First-principles data

| compound | symmetry | case | functional | remark | formation energy per atom [eV per atom] |
|---|---|---|---|---|---|
| Co₂GeNi₂Si₃ | Pm, no. 6 | - | vdW-DF | - | -0.28 |
| AsLi₂NbO₆ | R3, no. 146 | - | LDA | - | -2.33 |
| Al₃GaN₄ | Pm, no. 6 | ordered Pm structure with 33% unlike-atom pairs | WC | doubtful: it includes the strain energy of another functional's geometry | -1.22 |
| CdHg₂Te₃ | C2, no. 5 | - | PET-OMat-S (machine-learned potential) | - | -0.20 |
| LaRh2InSb | I4mm | - | GGA-PBEsol | - | -0.64 |
| ClO₄SbY₄ | P2/m, no. 10 | - | GGA-PBE | - | -2.89 |
| Al₂SSe | P6̄m2, no. 187 | - | PET-MAD-S 1.6+D3(BJ) (machine-learned potential) | - | -0.93 |
| Mg3SeTe2 | I-4m2 | - | GGA-PBEsol | - | -0.94 |
| Cd3Se2Te | P63mc | - | r²SCAN+D4 | doubtful: it includes the strain energy of another functional's geometry | -0.65 |
| TiSnTe4 | P3m1 | - | rev-vdW-DF2 | - | -0.36 |
| La2Ag4ZnAl | R-3m | - | PET-OMAD-S (machine-learned potential) | - | -0.16 |
| AlLa₂O₆Ru | Fm3̄m, no. 225 | - | SCAN | doubtful: it includes the strain energy of another functional's geometry | -3.04 |
| Bi₃S₆Sb | - | 2D form | GGA-PBEsol | - | -0.33 |
| NbSi₂Ti | Cmmm, no. 65 | - | LAK | doubtful: it includes the strain energy of another functional's geometry | -0.36 |
| RbBiTe2 | P63/mmc | - | GGA-PBE | doubtful: it includes the strain energy of another functional's geometry | -0.60 |
| Co₃FeHfNi₃ | P4mm, no. 99 | - | PET-OMat-S (machine-learned potential) | - | -0.19 |